NaO3Cl (space group P213), (001) surface, 9.9 Å film | HISS | calculated lowest direct band-gap energy E_dir 7.752 eV